When an O atom (of a hydroxyl; neighbours Ga at 1.90 Å (which has 4 O), In at 2.17 Å (5 O); H at 0.981 Å; 0.98 Å from the defect) at interstitial H (charge +1; as a hydroxyl; nearest metals Ga at 2.5 Å, Ga at 2.6 Å, In at 2.6 Å, Ga at 2.9 Å and Zn at 3.1 Å) in a-InGaZnO4 is calculated with r²SCAN (remark: not checked against measurements; a learned potential made the glass; without the cell's charged background, about 0.2 eV higher per unit of positive charge; with the core hole its sign may differ), the initial-state ΔBE(O 1s) vs. the O mean in the defect-free film is 1.08 eV and the O 1s binding energy shift in the initial-state approximation, relative to the same atom without the defect is 2.12 eV.